DFT results

Within r2SCAN shifted to the HSE06 gap, BiSb3O9 (space group P21/m) is found to have a refractive index at 589 nm at 17° to the c axis of 2.08, a b-axis refractive index at 589 nm of 2.13 and a n (λ = 589 nm, E at 21° to a) of 2.17.

Within HSE, NiBr2F8 (space group P-1) is found to have a calculated minimum direct band gap of 4.55 eV.

NiUO4 (space group Imma) was studied in r2SCAN+U, where its maximum spin moment within an atomic sphere equals 1.69 Bohr magnetons and its stabilization energy of the best altermagnetic state over the best competing magnetic state equals -3.8 meV per magnetic atom.

Ca2Ni4InSb3 (space group P-4m2) was studied in r²SCAN, where its volume per atom equals 19.5 A^3/atom.

SrCdAsI (space group R-3m) was studied in r2SCAN+rVV10 shifted to the HSE06 gap, where its n(E ⊥ c) at 589 nm equals 3.16 and its refractive index at 589 nm for light polarized along c equals 2.81.

Li3La2AlSn4 (space group P-4m2) was studied in r²SCAN, where its CIELAB lightness L* equals 77, its a* value equals 1, its CIELAB b* equals -4 and its CIELAB chroma C* equals 4.

Within r²SCAN, CaYPdPt (space group Amm2) is found to have a reflectivity at 450 nm of 47 %, a reflectivity at 550 nm of 47 %, a reflectivity at 633 nm of 50 % and a reflectivity at 650 nm of 52 %.

Within r²SCAN, CrB-type YbSi is found to have a Re(ε) at 633 nm of 5.3 and an imaginary relative permittivity (2nk) at 633 nm of 9.2.

Within HSE, C14H10Br2Cu2N4 (space group C2/c) is found to have a calculated bandgap energy of 1.71 eV.

GdInI6 (space group C2) was studied in r2SCAN+rVV10, where its hole effective mass along a direction 6° from [101] equals 0.69 m_0, its hole effective mass along a direction 6° from [10−1] equals 2.4 m_0 and its b-axis hole mass m_h,b equals 4.3 m_0.

RbPb2F7 (space group Cmmm) was studied in r²SCAN, where its T_lum (film thickness 10 nm) equals 99 %, its hyperbolic window width equals 0.58 eV and its average interband contribution to Im(ε) in the 800–2500 nm range equals 2.3.

SrZn3Sn2 (space group C2/m) was studied in r²SCAN, where its CIELAB lightness L* equals 82, its a* value equals 0.00, its CIELAB b* equals 0.00 and its CIELAB chroma C* equals 0.00.